monoclinic cesium technetium nitride (Cs₃TcN₃) (space group C2/m) / r2SCAN+rVV10 / electric field gradient (EFG) Vzz at technetium nuclei -8.50 ×10²¹ V/m² / η of the EFG at Tc 0.68 / magnitude of the Tc quadrupole coupling constant 26.5 MHz / highest Tc NQR frequency 4.25 MHz